monoclinic HfO2 in P21/c, interstitial Co, net spin 1 μB at charge -2 and 0 μB at charge -3; HISS (remark: one charge is never the lowest (negative U); may be a broken-symmetry spin state; the host also self-traps holes; such values missed their lab check); full width at half maximum of the emission band at 0 K for hole capture at charge -3 0.46 eV
low-density a-InGaZnO₄ (ρ = 5.24 g/cm³), H atom (neighbours Ga at 1.64 Å (which has 3 O), Ga at 1.84 Å (3 O); nearest O at 2.67 and 2.81 Å) at an O vacancy holding one H (charge -1; as H on metal; the missing O was bonded to 2 Ga and 1 Zn; nearest metals Ga at 1.8 Å, Ga at 1.9 Å, Zn at 2.4 Å, Zn at 3.1 Å and Zn at 3.3 Å); r²SCAN (remark: such values missed their lab check, which had only other elements; a learned potential made the glass; metals trap two of the electrons, and in HSE06 such forms are almost never as stable as charge +1); nuclear quadrupole coupling constant C_Q of ²H 0.061 MHz; electric-field-gradient (EFG) asymmetry η 0.38
CO/t-MoSi₂(112), Si-terminated surface, lateral cell area: 1.24 nm²; optB88-vdW//rev-vdW-DF2 (remark: not checked against measurements; at best metastable in rev-vdW-DF2; lies above a mixture of thinner and denser layers in rev-vdW-DF2); average chemisorption or physisorption energy per adsorbate at 12.9 per nm², negative if bound -0.38 eV
glassy GaF₃, reaction Ga* + 3 F* + 2 CH4(g) → Ga vacancy + GaF(CH3)2(g) + 2 HF(g) at a top Ga atom (originally bonded to 5 F), A = 1.39 nm² per surface cell; HSE06-D3(BJ)//r2SCAN+rVV10 (remark: r2SCAN+rVV10 missed its lab check on which materials etch; one site of one small amorphous model); overall energy of reaction per atom etched 4.19 eV
amorphous Al2O3 with 7.2 OH per nm², reaction butanal → C4H7O* + H* (as an enolate), 1.11 nm² cell, gas at 10 Pa; transition-state theory on r2SCAN+rVV10 (remark: this method missed its lab check on sticking probabilities; a by-product's leaving isn't counted; includes a surface proton's move; one patch of a glass that a learned potential made; the product can fall back, so it assumes a further step that takes 1 s; the slab has a lower form; with estimated vibrations); log10(net TOF / s⁻¹) at 150 °C, without competing reactions -10.5; log10(net TOF / s⁻¹) at 250 °C, without competing reactions -11.3; log10(net TOF / s⁻¹) at 350 °C, without competing reactions -11.9; log10(net TOF / s⁻¹) at 450 °C, without competing reactions -12.3
α-cristobalite SiO₂(101) surface with a single-silanol density of 4.9 nm⁻², reaction O-MoCl4* + H2 → O-MoHCl3* + HCl (co-reactant's ligand exchange; following O-H* + MoCl5 → O-MoCl4* + HCl; the grafted Mo is bonded to one O of the surface), lateral cell area of 1.63 nm²; transition-state theory on rev-vdW-DF2//r2SCAN+rVV10 (remark: r2SCAN+rVV10 missed its lab check on barriers); log10 r (r in s⁻¹ per free site), from the gas phase at 1 Torr and 100 °C -9.4; log10 r (r in s⁻¹ per free site), from the gas phase at 1 Torr and 200 °C -6.7; log10 r (r in s⁻¹ per free site), from the gas phase at 1 Torr and 300 °C -5.0; log10 r (r in s⁻¹ per free site), from the gas phase at 1 Torr and 400 °C -3.7
reaction step Ta(NH₂)F₃(ad) → Ta(HF)(NH)F₂(ad) over ε-TaN(10-11) with nitrogen termination; rev-vdW-DF2 (remark: this method missed its lab check); reaction barrier measured from the adsorbed reactant 2.05 eV
dissociative ionization of gas-phase ClO₂F by electron impact to give ClO₂⁺ + F + 2e⁻; PBE0-D3(BJ)//ωB97X-D3(BJ) (remark: not checked against measurements); thermodynamic threshold energy at 0 K 12.74 eV
the transition state of the gas-phase reaction HCl + Si(NH2)4 → NH3 + SiCl(NH2)3, singlet path, step 1 of 2; second reactant: a molecular model of an amino group; surface modeled: silicon nitride; ωB97X-D3(BJ); Si-Cl bond distance (bond that forms during the reaction) 3.58 angstrom; Si–Cl Mayer BO (bond made in the reaction) 0.07
Pt in Fm-3m, No. 225, atomic H adsorbate on the (111)-oriented surface, unreconstructed vicinal (332), close-packed B-type steps (triangular microfacet), terrace width 12.8 Å, one H per 8.3 Å of step length, H in an fcc site at the step, bound to 2 terrace and 1 step-foot Pt; PBEsol (remark: not checked against measurements; on a coarse k-mesh; may be a saddle); energy above the most favorable binding site at the step 0.13 eV
HfO₂ with the monoclinic P21/c structure and dual cation substitution by La (6.25%) and Nb (6.25%), fully relaxed, single Hf₂₈La₂Nb₂O₆₄ SQS; r²SCAN (remark: not checked against measurements); ⟨ε_∞⟩ 4.66
hydrogen-free a-SiOC containing 9 at.% carbon (Si₄₂C₁₀O₆₄ cell), one H2O molecule, static geometry at the minimum-energy site of one simulation cell, centre 2.29 Å from the closest atom of the guest-free glass, closest contact O···Si = 1.96 Å; r2SCAN+rVV10 (remark: the glass is a bond-switching model; for the intact gas, which may also react with the glass); ω_harm of the guest (highest mode, fixed host) 3790 cm⁻¹; harmonic wavenumber ν̃ of the 2nd highest guest mode in a rigid glass matrix 3620 cm⁻¹; 3rd highest harmonic vibrational wavenumber of the guest in the rigid glass 1580 cm⁻¹; ω_harm of the guest (4th highest mode, fixed host) 750 cm⁻¹; ω_harm of the guest (5th highest mode, fixed host) 500 cm⁻¹; ω_harm of the guest (6th highest mode, fixed host) 380 cm⁻¹
AlN, substitutional Ta impurity at the Al site, neutral defect with 2 unpaired electrons; r²SCAN; tantalum–nitrogen distance for the 3 closest nitrogen neighbors 2.05 angstrom; radial force constant k_r between Ta and each of its 3 nearest N neighbours 14.2 eV/Å²; separation between tantalum and its 4th closest neighboring nitrogen atom 2.21 angstrom; Ta–N stretching force constant for the 4th nearest N atom 7.1 eV/Å²
TiO₂ in its rutile form, (110) film at +1% biaxial strain, space group Imma, the ideal rutile cell's axes a ≤ b; LDA (remark: the same calculation in r2SCAN+rVV10 missed its lab check; r2SCAN+rVV10 missed a lab check of how strain shifts anatase's soft mode; undoped rutile TiO2 comes out much too soft); ω_soft (E ∥ a) 89 cm⁻¹; soft-mode frequency along the b axis 89 cm⁻¹; soft TO mode frequency for E ∥ c 60 cm⁻¹; ratio of the soft-mode dielectric strength to the ionic permittivity along a 0.28; soft-mode share of the b-axis lattice permittivity 0.28; relative contribution of the soft mode to the lattice dielectric constant along c 0.67
Ni₂BaP₂ in I4/mmm, No. 139, crystal structure from r2SCAN; r2SCAN + SOC + Boltzmann transport with a constant relaxation time (remark: the same calculation in r2SCAN missed its lab check on Hall coefficients for a constant mean free path; a component's sign depends on the scattering that is assumed; so anisotropic that a polycrystal's value can lie far from the mean); ordinary low-field Hall coefficient R_H for B ∥ a at 295 K (negative for electrons) -0.789 ×10⁻¹⁰ m³/C; low-field ordinary Hall coefficient R_H at 295 K for B ∥ c -0.260 ×10⁻¹⁰ m³/C; ordinary ⟨R_H⟩ (295 K, B → 0, orientation average) -0.613 ×10⁻¹⁰ m³/C
breakdown of CHCC already adsorbed on molybdenum (111) into CHC* and adsorbed C; harmonic transition-state theory on r2SCAN+rVV10//rev-vdW-DF2 (remark: the same calculation in rev-vdW-DF2 missed its lab check on barriers); base-10 logarithm of the forward reaction rate constant in s⁻¹ at 200 °C 0.1; base-10 logarithm of the forward reaction rate constant in s⁻¹ at 300 °C 2.3; base-10 logarithm of the forward reaction rate constant in s⁻¹ at 400 °C 3.9; log10 of the reverse reaction rate per site in s⁻¹ at unit coverages and 300 °C 0.2
IrO₂/o-Hf₀.₅Zr₀.₅O₂/IrO₂ stack in short circuit ((001)-oriented Pca2_1 film, O-terminated (100) electrodes), 8 cation planes thick, ordered alloy, rutile IrO2 strained to fit the film, abrupt single-domain model, polarization counted from cubic fluorite; r2SCAN+rVV10 (remark: not checked against measurements); principal strain ε_min of the electrode constrained to the film lattice (negative if compressive) -4.7 %; first principal strain ε_1 of the electrode lattice-matched to the film (tension positive) -2.9 %
amorphous MoO3 with 4.1 OH per nm² (a model of molybdenum's native oxide), reaction OH* + AcOH → OAc* + H2O (AcOH = acetic acid), 1.46 nm² cell; optB88-vdW//r2SCAN+rVV10 (remark: r2SCAN+rVV10 missed its lab check on barriers; a lower path may exist; one patch of a glass that a learned potential made); transition-state energy relative to the adsorbed state 0.67 eV; ΔE‡ relative to the separated reactants -0.48 eV
Cu diffusion along the (21-31) twin boundary in hcp Ru; RPBE (remark: the same calculation in r2SCAN missed its lab check); segregation energy relative to the most stable site in bulk Ru (negative = favourable) -0.64 eV
Si, substitutional B dopant complexed with a Si self-interstitial, charge 0, spin 1/2, about Cs symmetry, nucleus: B with 4 Si at 1.98 to 2.14 Å, part of the defect and with the most spin; HSE06 (remark: this charge is never the stable one); e²qQ/h for ¹¹B -1.26 MHz; EFG asymmetry (V_xx − V_yy)/V_zz 0.40; spin-up minus spin-down electron count in the atom's Voronoi cell 0.360 electrons; integrated s spin density inside the atomic PAW sphere 0.015 electrons; PAW-sphere p spin population of the atom 0.176 electrons
Cr_Al substitutional defect at the 180° DW on (10-10) in wz-AlN, zigzag inversion domain wall IDB*, defect charge 0, one defect in every 93 Å² of wall plane; r2SCAN on r2SCAN+rVV10 geometries (remark: not checked against measurements); defect binding energy at the domain wall, where positive values favor binding 0.233 eV; absolute energy difference between the two domains 0.000 eV
Al vacancy on Al/Ni-terminated D513 Ni2Al3(01-11), without reconstruction, thermodynamically most stable termination; r²SCAN (remark: not checked against measurements; its lowest form is Ni vacancy plus Ni on Al's site; a lower form of the defect may exist; this ideal face wouldn't be stable in equilibrium); harmonic TST attempt frequency for the hop across [100] 7.2 THz; modulus of the imaginary normal-mode frequency at the saddle-point configuration, across [100] 2.9 THz
bare Si₀.₅Ge₀.₅(100) slab with surface dimers buckled in a p(2 × 2) pattern, surface Ge atom (bonded to 2 Si and Ge, and to Si of the adsorbate; 0.5 Å below the adsorbate-free surface's top heavy atom) beside reacted SiH2I2 (split into H2ISi (on Ge and Si) and I (on Si)), areal coverage of 0.82 per square nanometer; PBEsol ΔSCF on r2SCAN+rVV10 geometries (remark: its lab check passed, but had no case like this; one random arrangement of the alloy; a 3p hole stands in for the 3d one; other products may be lower); Ge 3d5/2 core ionization energy (relative to the vacuum level of the surface with no adsorbate, calibrated using one experimental peak) 34.21 eV; Ge 3d5/2 CLS relative to the substrate component 0.29 eV
amorphous In-Ga-Zn oxide (In:Ga:Zn = 2:2:1), Zn atom (bonded to 3 O at 1.90 to 2.00 Å), defect-free, quenched sample 7; r²SCAN (remark: such values missed their lab check; a learned potential made the glass); C_Q(⁶⁷Zn) 39.3 MHz; electric-field-gradient (EFG) asymmetry η 0.65